Computed values

| compound | system | method | remark | result |
|---|---|---|---|---|
| α-cristobalite SiO2(101) with 4.9 single silanols per nm² | N atom (in C10H26MoN3O; bonded to 2 C and Mo) of the adsorbed product of the step O-Mo(NtBu)2(NMe2)* + H2O → O-Mo(NtBu)(NHtBu)(NMe2)(OH)* (earlier: Mo(NtBu)2(NMe2)2 binds at O-H and loses NMe2 as HNMe2), coverage 0.61 per nm² | r2SCAN+rVV10 | the product may have lower forms | bond length d(N-C) 1.46 Å; bond length d(N-Mo) 1.93 Å; height above the topmost non-hydrogen atom of the adsorbate-free surface 1.8 Å |
| amorphous Al2O3 with 7.2 OH per nm² | N atom (bonded to C and W) of intact adsorbed W(NtBu)2(NMe2)2, coverage 0.45 per nm² | r2SCAN+rVV10 | one small patch, and a learned potential made the glass; the surface is metastable, as it has a lower form; at best metastable, as a reacted form is lower | bond length d(N-C) 1.45 Å; bond length d(N-W) 1.74 Å; height above the topmost non-hydrogen atom of the adsorbate-free surface 2.1 Å |